We ran DFT-HSE06 on AsO$_{6}$PbSb [No. 163] (remark: doubtful: it includes the strain energy of another functional's geometry) and found that its formation energy referenced to the P-31m phases of PbAs$_{2}$O$_{6}$ and PbSb$_{2}$O$_{6}$ is 12.95 meV per atom.